DFT results

compound & functional & result \\
\hline
Pm-3m ScRh3(100) on R-3m NaYS2(10-14) & r²SCAN+rVV10 & shortest nearest-neighbour distance across the interface 2.39 Å; interface dipole 1.92 eV \\
rhombohedral CaCO$_3$(10$\bar{1}$4)/monoclinic AsS$_2$(100) & r²SCAN+rVV10 with HSE06 band edges & E$_v$(CaCO$_3$) - E$_v$(AsS$_2$) -1.49 eV; E$_c$(CaCO$_3$) - E$_c$(AsS$_2$) 3.60 eV \\
I41/a BaMoO4(101) on Cmcm Ta3N5(001) & r²SCAN+rVV10 & interfacial work of separation 1.53 J/m2; shortest nearest-neighbour distance across the interface 2.01 Å; interface dipole -1.38 eV \\
junction between Si$_{0.78125}$Ge$_{0.125}$Sn$_{0.09375}$ and Si$_{0.71875}$Ge$_{0.1875}$Sn$_{0.09375}$ grown on Si$_{0.875}$Sn$_{0.125}$(001) & HSE06 + SOC & E$_c$(Si$_{0.71875}$Ge$_{0.1875}$Sn$_{0.09375}$) - E$_c$(Si$_{0.78125}$Ge$_{0.125}$Sn$_{0.09375}$) 0.0449 eV; E$_v$(Si$_{0.78125}$Ge$_{0.125}$Sn$_{0.09375}$) - E$_v$(Si$_{0.71875}$Ge$_{0.1875}$Sn$_{0.09375}$) -0.0482 eV; theoretical bandgap of Si$_{0.78125}$Ge$_{0.125}$Sn$_{0.09375}$ 0.821 eV; theoretical bandgap of Si$_{0.71875}$Ge$_{0.1875}$Sn$_{0.09375}$ 0.817 eV \\